{"compound": "Q³ α-cristobalite SiO2(101) surface (4.9 SiOH nm⁻²)", "system": "band of the C-O stretch of O bonded to C and Hf (mixed with the rock of CH3 bonded to C; the higher in wavenumber of 2 such; one mode per cell) at the reacting site after the step O-HfCl3* + iPrOH → O-HfCl2(OiPr)* + HCl (earlier: HfCl4 binds at O-H and loses Cl as HCl), slab model with a cell area of 1.6 nm²", "method": "DFT-PBEsol", "remark": "another conformer than in r2SCAN+rVV10; the product may have lower forms", "avg. bond length (stretching bonds) [Å]": 1.415}